At the r²SCAN level, PaMn2 in P63/mmc, No. 194 shows a mean interband contribution to Im ε between 800 and 2500 nm of 59.7, a mean absorption cross section per unit volume of a small sphere in water at wavelengths from 700 to 1350 nm of 3.1 μm² per μm³ and a mean absorption cross section per unit volume of a small sphere in water at wavelengths from 400 to 700 nm of 11.4 μm² per μm³. At the r²SCAN+U level, SrLaNbVO6 in Pc, No. 7 shows a formation enthalpy of -3.3 eV/atom. At the r²SCAN level, the (0001) surface of Ti3Mn3GaGe2 in P-62m shows a surface energy per unit area of 2.0 J m-2. At the r²SCAN+rVV10 level, CaMg2Bi6 in R-3m, No. 166 (spin-restricted) shows a formation enthalpy of -0.3 eV/atom. According to r²SCAN+U+rVV10, the SrNiO3(1 1 0) surface in C2/c, No. 15 (spin-restricted) has a surface energy per unit area of 1.1 J m-2. According to r²SCAN, Y5Cd2Bi in I4/mcm, No. 140 has a formation enthalpy of -0.5 eV/atom. At the r²SCAN level, MgZn7Pd2O10 in P-4m2, No. 115 shows a ρ_calc of 5.93 g/cm³, a formation energy ΔEcp relative to the most competing phases of 43 meV/atom and a cohesive energy Ec of 3.95 eV/atom. According to r²SCAN, HfSn6S8 in Fm-3m, No. 225 has a calculated band gap of 0.5 eV.